crystal, space group, case, method, remark, "near-Fermi-level density of states (DOS, window half-width ≈ 0.2 eV) [states/eV per atom]"
ZnGa4Al5, P2/m, "(110) surface, 4.1 Å film", r2SCAN meta-GGA, -, 0.382
Ga₃ZnY, -, "(100) film, thickness ≈ 8 Å, Al substituted for the outermost Ga", DFT (PBEsol), doubtful, 0.335